Computed values

| compound | space group | case | theory | remark | result | measured |
|---|---|---|---|---|---|---|
| cubic WSBr | F-43m, no. 216 | - | PBE | - | lattice parameter a 10.06 angstrom | - |
| CuPt-ordered In$_{2}$PAs | R3m, no. 160 | - | PBEsol | - | lattice parameter a 4.230 angstrom; c 20.75 angstrom; crystal density 5.199 g cm⁻³; mean nearest-neighbour distance 2.570 angstrom; mean nearest-neighbour (NN) distance of phosphorus for a coordination number of 4 2.567 angstrom | - |
| nickel monogermanide | - | slab cut parallel to the (010) plane, about 10 Å thick | PBE | - | lattice parameter a 3.284 angstrom; unit cell dimension b 4.861 angstrom; mean nearest-neighbour distance 2.382 angstrom; separation of the outermost nuclei along the surface normal 8.403 angstrom | - |
| monoclinic Pt$_{4}$Pd | C2/m, no. 12 | point defect Ni$_{\mathrm{Pt}}$ (next to 2 Pd and 10 Pt), under +0.5% of biaxial strain in the (001) plane ({311} on the underlying cubic axes), 12.5% Ni | PBEsol | - | lattice parameter a 9.217 angstrom; unit cell dimension b 2.777 angstrom; c 6.697 angstrom; average bond length at the dopant site (12 nearest neighbors) 2.731 angstrom; ΔV$_{atom}$/V$_{atom}$ -1.842 % | - |
| monoclinic Mg$_{2}$SnGeO$_{6}$ | Cm, no. 8 | - | PBEsol | - | lattice parameter a 12.80 angstrom; unit cell dimension b 3.148 angstrom; c 5.994 angstrom; crystal density 4.718 g cm⁻³; mean nearest-neighbour distance 1.872 angstrom; mean nearest-neighbour (NN) distance of tin for a coordination number of 6 2.096 angstrom | - |
| ordered GeS0.2Se0.2Te0.6 | No. 8 | - | PBE | - | lattice parameter a 7.523 angstrom; unit cell dimension b 4.100 angstrom; c 16.77 angstrom; crystal density 5.539 g cm⁻³; mean nearest-neighbour distance 2.688 angstrom; interaxial angle β in the conventional cell 96.54 degrees | - |
| tetragonal gallium mononitride | I-4m2, no. 119 | point defect Ge$_{\mathrm{N}}$, under -2.4% of biaxial strain in the (001) plane, 1 in 16 | PBEsol | - | lattice parameter a 3.103 angstrom; c 4.777 angstrom; average bond length at the dopant site (4 nearest neighbors) 2.251 angstrom; ΔV$_{atom}$/V$_{atom}$ 3.539 % | - |
| rutile ZnF2 | P42/mnm | Al substituting for Zn, 1 in 16 | r²SCAN | - | lattice parameter a 4.709 angstrom; c 3.129 angstrom; average bond length at the dopant site (6 nearest neighbors) 1.831 angstrom; ΔV$_{atom}$/V$_{atom}$ 0.250 % | - |
| orthorhombic CdZn$_{3}$S$_{2}$Te$_{2}$ | Cmm2, no. 35 | point defect As$_{\mathrm{Te}}$, 12.5% As | r²SCAN | - | lattice parameter a 8.077 angstrom; unit cell dimension b 8.348 angstrom; c 5.896 angstrom; average bond length at the dopant site (4 nearest neighbors) 2.445 angstrom; ΔV$_{atom}$/V$_{atom}$ -1.685 % | - |
| hexagonal hafnium(IV) carbide | P6$_{3}$mc, no. 186 | point defect N$_{\mathrm{C}}$ (site 2 of 2), 1 in 16 | PBE | - | lattice parameter a 3.657 angstrom; c 10.82 angstrom; average bond length at the dopant site (4 nearest neighbors) 2.166 angstrom; ΔV$_{atom}$/V$_{atom}$ -0.727 % | - |
| Mg7S6Se | Imm2 | Sb substituting for S (site 2 of 3), 16.7% Sb | r²SCAN | - | lattice parameter a 3.902 angstrom; unit cell dimension b 29.29 angstrom; c 5.947 angstrom; average bond length at the dopant site (4 nearest neighbors) 2.862 angstrom; ΔV$_{atom}$/V$_{atom}$ 5.258 % | - |
| LiHg3 | P63/mmc | - | LDA | - | lattice parameter a 6.151 angstrom; c 4.717 angstrom | a = 6.24, c = 4.79 Å (Ni3Sn type) |
| monoclinic ThPd$_{4}$Al$_{8}$ | C2/m, no. 12 | - | r²SCAN | - | lattice parameter a 10.40 angstrom; unit cell dimension b 8.886 angstrom; c 5.400 angstrom | - |
| tetragonal RuCoPtNi | P4mm, no. 99 | - | PBEsol | - | lattice parameter a 2.625 angstrom; c 7.141 angstrom | - |
| titanium(III) nitride | - | point defect Sn$_{\mathrm{Ti}}$, 1 in 16 | PBEsol | - | lattice parameter a 4.239 angstrom; average bond length at the dopant site (6 nearest neighbors) 2.144 angstrom; ΔV$_{atom}$/V$_{atom}$ 2.372 % | - |
| tetragonal Cr$_{3}$P | I-4, no. 82 | - | PBE | doubtful | lattice parameter a 9.089 angstrom; c 4.490 angstrom | a = 9.13, c = 4.56 Å (tetragonal) |